At the PBEsol level, L12 NbRu3 shows a cell volume per atom of 14.3 A^3/atom.